Calculated properties

crystal & symmetry & system & theory & remark & result \\
\hline
ordered GeSe$_{0.875}$S$_{0.125}$ & #2 & point defect V$_{\mathrm{S}}$, in the growth that favours it most & r2SCAN+rVV10 with HSE06 band edges & further charges may be stable & defect formation energy at the valence band maximum (q = +2) 1.02 eV; defect formation energy at the valence band maximum (q = +1) 1.50 eV; defect formation energy at the valence band maximum (q = 0) 1.86 eV; defect formation energy at the valence band maximum (q = -1) 2.67 eV; defect formation energy at the valence band maximum (q = -2) 3.65 eV \\
CrF$_4$Mn & #14 & (001) facet, F-terminated, with F and MnCr beneath & r2SCAN+U & - & mean in-plane tensile surface stress 0.5 N/m \\